Calculated properties

DD-RSH-CAM run on InGa5As6 in P31m, [11-20] axis strained uniaxially by +1.5% finished: computed band gap = 0.95 eV
AM05 run on Cs2RhClBr5 in I4mm finished: computed band gap = 0.00 eV
HSE06 run on Ba2Rh2Zn in R-3m, (0001) biaxial strain, ε∥ = -2.4%, ε⊥ = 0 finished: computed band gap = 0.00 eV
DD-r2SCANH run on Zn2SSe in P3m1, 2 GPa finished: computed band gap = 3.16 eV
HISS run on IrRh3 in I4/mmm finished: computed band gap = 0.00 eV
DD-r2SCANH run on SrPdH6 in R-3m finished: computed band gap = 3.44 eV
DSH run on SiO2 in Pna21 finished: computed band gap = 10.89 eV [observed: SiO2 (quartz, P3121): band gap = 9.0 eV (approximate)]
r2SCAN+SOC run on AlZr2Sn in I4/mmm finished: computed band gap = 0.00 eV